* Fe3CoPd2 (space group C2/m): PBEsol bulk modulus 200 GPa
* trigonal Pb4Zn2Se5Te (space group P3m1, trigonal): PBEsol mean electron effective mass 0.55 electron masses